Calculated properties

Calculations on an O atom (bonded to 2 In and 2 Zn; to 1 In, 1 Ga and 1 Zn without the defect; 3.52 Å from the defect) at interstitial H (charge -1; as a hydroxyl; nearest metals In at 2.5 Å, In at 2.5 Å, In at 2.8 Å, Zn at 2.8 Å and In at 3.0 Å) in InGaZnO4 quenched into the amorphous state at 270 K ps⁻¹ with r²SCAN (remark: not checked against measurements; a learned potential made the glass; metals trap two of the electrons, and in HSE06 such forms are almost never as stable as charge +1; without the cell's charged background, about 0.2 eV higher per unit of positive charge; with the core hole its sign may differ) yield an initial-state O 1s core-level binding energy shift relative to the O average in the defect-free film of 0.00 eV and an O 1s binding energy shift without final-state effects, relative to the same atom in the absence of the defect of 0.01 eV.
With r²SCAN, we obtain for an O atom (bonded to 1 Ga and 2 Zn; 3.78 Å from the defect) at interstitial H (charge -1; as a hydroxyl; nearest metals Zn at 2.5 Å, Zn at 2.5 Å, Zn at 2.5 Å, Ga at 3.2 Å and Ga at 3.2 Å) in a-InGaZnO (In:Ga:Zn = 1:2:1) (remark: not checked against measurements; a learned potential made the glass; metals trap two of the electrons, and in HSE06 such forms are almost never as stable as charge +1; includes a lasting rearrangement of the glass; without the cell's charged background, about 0.2 eV higher per unit of positive charge; with the core hole its sign may differ) an initial-state O 1s core-level binding energy shift relative to the O average in the defect-free film of -0.62 eV and an O 1s binding energy shift without final-state effects, relative to the same atom in the absence of the defect of 0.02 eV.
With r²SCAN, we obtain for an O atom (bonded to 2 In and 2 Zn; 3.45 Å from the defect) at interstitial H (charge -1; as H on metal; nearest metals Zn at 1.7 Å, Zn at 1.8 Å, In at 2.1 Å, Zn at 3.1 Å and Zn at 3.7 Å) in amorphous ternary oxide containing indium and zinc in a mole ratio of 1 to 2 (remark: not checked against measurements; a learned potential made the glass; usually not the lowest form at this charge; without the cell's charged background, about 0.2 eV higher per unit of positive charge; with the core hole its sign may differ) an initial-state O 1s core-level binding energy shift relative to the O average in the defect-free film of 0.60 eV and an O 1s binding energy shift without final-state effects, relative to the same atom in the absence of the defect of -0.13 eV.
With r²SCAN, we obtain for an O atom (bonded to 1 In and 3 Zn; 3.28 Å from the defect) (the higher in shift of 2 such) at an O vacancy holding one H (charge -1; as H on metal; the missing O was bonded to 4 Zn; nearest metals Zn at 1.3 Å, Zn at 1.7 Å, Zn at 1.7 Å, Zn at 2.8 Å and In at 3.3 Å) in amorphous ternary oxide containing indium and zinc in a mole ratio of 1 to 3 (remark: not checked against measurements; a learned potential made the glass; it may ionize in a larger cell; metals trap two of the electrons, and in HSE06 such forms are almost never as stable as charge +1; includes a lasting rearrangement of the glass; without the cell's charged background, about 0.2 eV higher per unit of positive charge; with the core hole its sign may differ) an initial-state O 1s core-level binding energy shift relative to the O average in the defect-free film of -0.37 eV and an O 1s binding energy shift without final-state effects, relative to the same atom in the absence of the defect of -0.22 eV.
Calculations on an O atom (bonded to 1 In and 3 Zn; 2.64 Å from the defect) at an O vacancy holding two H (charge +2; as one H on metal and a hydroxyl; the missing O was bonded to 2 In and 2 Zn; nearest metals In at 2.0 Å, Zn at 2.5 Å, In at 2.8 Å, Zn at 3.1 Å and Zn at 3.5 Å) in a-InGaZnO (In:Ga:Zn = 1:1:2) with r²SCAN (remark: not checked against measurements; a learned potential made the glass; without the cell's charged background, about 0.2 eV higher per unit of positive charge; with the core hole its sign may differ) yield an initial-state O 1s core-level binding energy shift relative to the O average in the defect-free film of 0.55 eV and an O 1s binding energy shift without final-state effects, relative to the same atom in the absence of the defect of 0.11 eV.
Calculations on an O atom (neighbours Zn at 1.96 Å (which has 5 O), In at 2.05 Å (5 O), In at 2.07 Å (5 O)) in amorphous In-Ga-Zn oxide (In:Ga:Zn = 3:1:2) (defect-free, quenched sample 4) with r²SCAN (remark: not checked against measurements; a learned potential made the glass) yield an initial-state O 1s core-level binding energy shift relative to the O average in the defect-free film of -0.70 eV.
Calculations on an O atom (bonded to 2 In and 1 Ga; 2.96 Å from the defect) at interstitial H (charge -1; as a hydroxyl; nearest metals Ga at 2.4 Å, Ga at 2.5 Å, Ga at 2.5 Å, Ga at 2.7 Å and In at 3.3 Å) in a-InGaZnO (In:Ga:Zn = 1:3:2) with r²SCAN (remark: not checked against measurements; a learned potential made the glass; it may ionize in a larger cell; metals trap two of the electrons, and in HSE06 such forms are almost never as stable as charge +1; without the cell's charged background, about 0.2 eV higher per unit of positive charge; with the core hole its sign may differ) yield an initial-state O 1s core-level binding energy shift relative to the O average in the defect-free film of -0.61 eV and an O 1s binding energy shift without final-state effects, relative to the same atom in the absence of the defect of -0.11 eV.
With r²SCAN, we obtain for an O atom (bonded to 3 In and 1 Ga; 3.53 Å from the defect) at interstitial H (charge -1; as a hydroxyl; nearest metals Zn at 2.5 Å, In at 2.8 Å, In at 2.8 Å, Ga at 3.0 Å and Ga at 3.1 Å) in a-InGaZnO (In:Ga:Zn = 4:1:1) (remark: not checked against measurements; a learned potential made the glass; it may ionize in a larger cell; metals trap two of the electrons, and in HSE06 such forms are almost never as stable as charge +1; without the cell's charged background, about 0.2 eV higher per unit of positive charge; with the core hole its sign may differ) an initial-state O 1s core-level binding energy shift relative to the O average in the defect-free film of 0.08 eV and an O 1s binding energy shift without final-state effects, relative to the same atom in the absence of the defect of -0.12 eV.
With r²SCAN, we obtain for an O atom (bonded to 4 In; 2.32 Å from the defect) at interstitial H (charge +1; as a hydroxyl; nearest metals Zn at 2.3 Å, Zn at 2.5 Å, In at 2.5 Å, In at 2.7 Å and In at 2.9 Å) in a-InGaZnO (In:Ga:Zn = 5:1:6) (remark: not checked against measurements; a learned potential made the glass; without the cell's charged background, about 0.2 eV higher per unit of positive charge; with the core hole its sign may differ) an initial-state O 1s core-level binding energy shift relative to the O average in the defect-free film of 0.14 eV and an O 1s binding energy shift without final-state effects, relative to the same atom in the absence of the defect of 0.06 eV.
Calculations on the model's only O atom bonded to one Al, one Ga, one In and one Zn in the amorphous InGa3Zn2O8 in a stack of amorphous Al2O3 on an amorphous InGa3Zn2O8 substrate with PBEsol on HSE06 geometries (remark: atoms' shifts narrowly missed their lab check; one small model of the interface) yield an initial-state O 1s core-level shift relative to the mean line inside amorphous InGa3Zn2O8 of -0.47 eV.
With r²SCAN, we obtain for an O atom (bonded to 3 In and 1 Zn; 2.79 Å from the defect) at interstitial H (charge +1; as a hydroxyl; nearest metals In at 2.6 Å, Zn at 2.6 Å, In at 2.7 Å, In at 3.1 Å and In at 3.2 Å) in amorphous ternary oxide containing indium and zinc in a mole ratio of 2 to 1 (remark: not checked against measurements; a learned potential made the glass; includes a lasting rearrangement of the glass; without the cell's charged background, about 0.2 eV higher per unit of positive charge; with the core hole its sign may differ) an initial-state O 1s core-level binding energy shift relative to the O average in the defect-free film of 0.19 eV and an O 1s binding energy shift without final-state effects, relative to the same atom in the absence of the defect of -0.06 eV.
With r²SCAN, we obtain for an O atom (bonded to 1 In, 1 Ga and 1 Zn; to 2 In, 1 Ga and 1 Zn without the defect; 2.86 Å from the defect) at an O vacancy holding two H (charge 0; as two H on metals; the missing O was bonded to 2 In, 1 Ga and 1 Zn; nearest metals Zn at 1.9 Å, In at 2.2 Å, Ga at 2.3 Å, In at 2.6 Å and Zn at 3.1 Å) in a-InGaZnO (In:Ga:Zn = 2:1:2) (remark: not checked against measurements; a learned potential made the glass; includes a lasting rearrangement of the glass; with the core hole its sign may differ) an initial-state O 1s core-level binding energy shift relative to the O average in the defect-free film of 0.43 eV and an O 1s binding energy shift without final-state effects, relative to the same atom in the absence of the defect of -0.06 eV.
With r²SCAN, we obtain for an O atom (bonded to 3 In and 1 Zn; 2.49 Å from the defect) at interstitial H (charge -1; as a hydroxyl; nearest metals Zn at 2.3 Å, In at 2.5 Å, In at 2.6 Å, In at 2.8 Å and In at 2.8 Å) in amorphous ternary oxide containing indium and zinc in a mole ratio of 1 to 1 (remark: not checked against measurements; a learned potential made the glass; metals trap two of the electrons, and in HSE06 such forms are almost never as stable as charge +1; includes a lasting rearrangement of the glass; without the cell's charged background, about 0.2 eV higher per unit of positive charge; with the core hole its sign may differ) an initial-state O 1s core-level binding energy shift relative to the O average in the defect-free film of 0.08 eV and an O 1s binding energy shift without final-state effects, relative to the same atom in the absence of the defect of -0.41 eV.
Calculations on an O atom (bonded to 1 In and 2 Ga; 2.87 Å from the defect) at interstitial H (charge -1; as a hydroxyl; nearest metals Zn at 2.4 Å, In at 2.7 Å, In at 2.8 Å, Ga at 2.9 Å and In at 3.1 Å) in amorphous In-Ga-Zn oxide (In:Ga:Zn = 2:2:1) with r²SCAN (remark: not checked against measurements; a learned potential made the glass; metals trap two of the electrons, and in HSE06 such forms are almost never as stable as charge +1; without the cell's charged background, about 0.2 eV higher per unit of positive charge; with the core hole its sign may differ) yield an initial-state O 1s core-level binding energy shift relative to the O average in the defect-free film of -0.49 eV and an O 1s binding energy shift without final-state effects, relative to the same atom in the absence of the defect of -0.06 eV.
With r²SCAN, we obtain for an O atom (bonded to 2 In and 2 Zn; 2.93 Å from the defect) at interstitial H (charge -1; as H on metal; nearest metals Zn at 1.6 Å, In at 2.0 Å, In at 2.4 Å, Zn at 2.8 Å and Ga at 3.7 Å) in a-InGaZnO (In:Ga:Zn = 2:1:1) (remark: not checked against measurements; a learned potential made the glass; usually not the lowest form at this charge; includes a lasting rearrangement of the glass; without the cell's charged background, about 0.2 eV higher per unit of positive charge; with the core hole its sign may differ) an initial-state O 1s core-level binding energy shift relative to the O average in the defect-free film of 0.16 eV and an O 1s binding energy shift without final-state effects, relative to the same atom in the absence of the defect of 0.08 eV.
Calculations on an O atom (bonded to 3 Ga; 2.28 Å from the defect) at an O vacancy holding one H (charge -1; as H on metal; the missing O was bonded to 3 Ga; nearest metals Ga at 1.7 Å, Ga at 1.8 Å, Ga at 2.5 Å, Ga at 3.0 Å and Ga at 3.7 Å) in amorphous Ga2O3 (a-Ga2O3) with r²SCAN (remark: not checked against measurements; a learned potential made the glass; metals trap two of the electrons, and in HSE06 such forms are almost never as stable as charge +1; without the cell's charged background, about 0.2 eV higher per unit of positive charge; with the core hole its sign may differ) yield an initial-state O 1s core-level binding energy shift relative to the O average in the defect-free film of -0.23 eV and an O 1s binding energy shift without final-state effects, relative to the same atom in the absence of the defect of -0.10 eV.